When the reaction [C2H5S]* + Mo(CO)6 → [C2H5S]Mo(CO)5* + CO at a full inhibitor layer of ethanethiol (bound by EtSH → C2H5S* + ½ H2; 6.1 per nm²), less one molecule per cell, on pristine W(110) (1.48 nm² supercell, gas pressure 10 Pa) is calculated with transition-state theory on optB88-vdW//r²SCAN+rVV10 (remark: not checked against measurements; an unconfirmed saddle; other bonds change too; with estimated vibrations), the lg(k/s⁻¹) for the reaction starting from the adsorbed state, 250 °C is 4.4. When the reaction O-H* + RuO4 → O-RuO3(OH)* at a full inhibitor layer of butyltrihydroxysilane (bound by Si(nBu)(OH)3 + H* → SiC4H11O2* + H2O; 2.8 per nm²), less one molecule per cell, on amorphous SiO$_2$ film surface with an areal OH density of 4.1/nm² (1.45 nm² supercell, gas pressure 10 Pa) is calculated with transition-state theory on optB88-vdW//r²SCAN+rVV10 (remark: not checked against measurements; one patch of a glass that a learned potential made; the slab has a lower form; with estimated vibrations), the lg(k/s⁻¹) for the reaction starting from the adsorbed state, 250 °C is 0.6.